Simulation summary

## ZrAu4 in Pnma
DFT (PBE) results
longest distance from Au to its first shell of neighbours: 3.026 Å

## AuAgTe in #63, -3% uniaxial strain along [001]
DFT (PBEsol) results
longest distance from Au to its first shell of neighbours: 2.932 Å
mean transverse strain: 0.407 %

## Sn4AuPdSb4 in #21
DFT (PBEsol) results
longest distance from Au to its first shell of neighbours: 2.903 Å

## Sn4CuAu3 in #12, +2% biaxial strain in the (001) plane
DFT (r2SCAN) results
longest distance from Au to its first shell of neighbours: 2.994 Å
strain normal to the (001) plane: -2.201 %